Calculated properties

compound, case, functional, remark, electron-impact TICS at 8 eV [Å²], electron-impact TICS at 10 eV [Å²], electron-impact TICS at 12 eV [Å²], electron-impact TICS at 15 eV [Å²], electron-impact TICS at 20 eV [Å²], electron-impact TICS at 30 eV [Å²]
gaseous Ir(Me-amd)(CO), "name: carbonyl(N,N'-dimethylacetamidinato)iridium", binary-encounter-Bethe (BEB) theory on Hartree-Fock orbitals with an ωB97M-V threshold, not checked against measurements; Hartree-Fock's electronic state may differ from DFT's, 0.225, 1.05, 2.24, 4.34, 8.73, 15.7